{"formula": "triclinic ordered GaAlSTe0.5Se1.5", "sg": "P1, no. 1", "xc": "HSE", "calculated energy band gap [eV]": 2.96}
{"formula": "rhombohedral Co2AgAl4(11-20) surface", "sg": "R-3m, no. 166", "case": "film thickness 7.0 Å", "xc": "optB86b-vdW", "work function Φ [eV]": 4.37}
{"formula": "monoclinic BaCuBSe3(100) surface", "sg": "C2/m, no. 12", "case": "film thickness 5.1 Å", "xc": "rev-vdW-DF2", "valence band maximum below the vacuum level [eV]": 4.07}
{"formula": "Co4ZnAl5", "sg": "P4/mmm", "xc": "GGA-PBEsol", "remark": "without LO-TO splitting", "highest-frequency Γ mode without LO–TO splitting [cm^-1]": 408}